Simulation summary

[rev-vdW-DF2] ordered W₀.₅Mo₀.₅S₂ [No. 187], under biaxial strain of +2% in the (0001) plane: mean atomic volume = 18.7 Å³ per atom
[HSE06@PBE] Sr₂AlTaO₆ (strontium aluminum tantalate) [No. 123], +1% strain along the [100] axis, no transverse cell relaxation: calculated bandgap energy = 3.03 eV
[HSE] O₉Pb₃SnTi₂ [No. 8]: calculated bandgap energy = 3.63 eV
[GW (G₀W₀@PBE)] AlGaInP₃ [No. 156], +2% biaxial strain in (0001), no Poisson relaxation: calculated min. direct gap = 1.713 eV
[PET-OMAD-S (machine-learned potential)] O₅SbTa [No. 65], pressure: 20 GPa: mean atomic volume = 15.7 Å³ per atom
[GGA-PBE] Cr₂Mn₇Ti₃ [No. 164]: a = 4.743 Å, cell parameter along the c axis = 7.780 Å
[GGA-PBEsol] AgSeTe₂ [No. 139], [001] axis strained uniaxially by -1.5%: average Fermi velocity = 7.645 10⁵ m/s, uniaxial tensile stress (negative in compression) = -1.305 GPa
[PET-OMat-S (machine-learned potential)] ordered Cd₀.₅Zn₀.₅Te [No. 156], under biaxial strain of -0.8% in the (0001) plane (remark: without LO-TO splitting): highest-frequency Γ mode without LO–TO splitting = 167 cm^-1